DFT results

MACE-MPA-0 (machine-learned potential) gives Fe7PtMnNi5 (P4mm) an elastic stiffness c44 of 114.8 GPa, a Voigt-Reuss-Hill Poisson ratio ν_VRH of 0.288, a speed of sound (longitudinal, polycrystalline) of 5.551 km/s, an isotropic aggregate VS of 3.030 km/s and a θD from elastic constants of 442.0 K.
PET-OMat-S (machine-learned potential) predicts that rhombohedral Y2Sc3N5 (R-3m, No. 166) has an elastic stiffness c44 of 130.6 GPa, a Voigt-Reuss-Hill Poisson ratio ν_VRH of 0.199, a speed of sound (longitudinal, polycrystalline) of 8.391 km/s, an isotropic aggregate VS of 5.146 km/s and a θD from elastic constants of 723.2 K.
SevenNet-l3i5 (machine-learned potential) gives trigonal PbSi7C4Ge4 (P3m1, No. 156) an elastic stiffness c44 of 20.03 GPa.
PET-OMAD-S (machine-learned potential) gives tetragonal GaInN2 (P4/nmm, No. 129) an elastic stiffness c44 of 74.45 GPa, a Voigt-Reuss-Hill Poisson ratio ν_VRH of 0.291, a speed of sound (longitudinal, polycrystalline) of 6.102 km/s, an isotropic aggregate VS of 3.310 km/s and a θD from elastic constants of 492.2 K.
PET-MAD-S 1.6+D3(BJ) (machine-learned potential) gives trigonal SiSSe (P3m1, No. 156) an elastic stiffness c44 of 12.01 GPa.
CHGNet 0.3.0 (machine-learned potential) predicts that rhombohedral MgCd2CoO4 (R3m, No. 160) (remark: not the ground state) has an elastic stiffness c44 of 16.76 GPa, a Voigt-Reuss-Hill Poisson ratio ν_VRH of 0.384, a speed of sound (longitudinal, polycrystalline) of 4.703 km/s, an isotropic aggregate VS of 2.044 km/s and a θD from elastic constants of 281.6 K.
CHGNet 0.3.0 (machine-learned potential) predicts that rhombohedral Pt3TeO6 (R3, No. 146) (remark: doubtful: it relaxed to a cell whose proportions differ from the given one's by over 8%) has an elastic stiffness c44 of 4.66 GPa and a Voigt-Reuss-Hill Poisson ratio ν_VRH of 0.306.
PET-OMat-S (machine-learned potential) gives ErSbO4 (I-4m2) an elastic stiffness c44 of 35.28 GPa, a Voigt-Reuss-Hill Poisson ratio ν_VRH of 0.342, a speed of sound (longitudinal, polycrystalline) of 5.650 km/s, an isotropic aggregate VS of 2.767 km/s and a θD from elastic constants of 374.8 K.